Computed values

| Crystal | Case | Functional | Remark | Relative energy with respect to the ferroelectric Pca2_1 film [meV per formula unit] |
|---|---|---|---|---|
| P42/nmc tetragonal HfO2, Er on 6.25% of cation sites, compensating O vacancies on 1.56% of O sites | ε_xx = ε_yy = -2% referred to the polar phase's (111) plane, this phase's own lowest-energy orientation, one SQS realization, Hf30Er2O63 | r2SCAN+rVV10 | this method missed its lab check; the tetragonal cell is distorted, and is tetragonal only on average | 19.8 |
| antipolar orthorhombic (Pbca) Hf0.5Zr0.5O2 | clamped to the polar phase's (011) plane at +2% biaxial strain, in its own lowest orientation, one quasi-random Hf16Zr16O64 cell | LDA | not checked against measurements | -7.9 |